| compound | space group | functional | static permittivity |
|---|---|---|---|
| orthorhombic ZnAl3As3Se | Pmn21 | HSEsol | 10.1 |
| rhombohedral YMg(CN2)N | R3m | r²SCAN | 14.2 |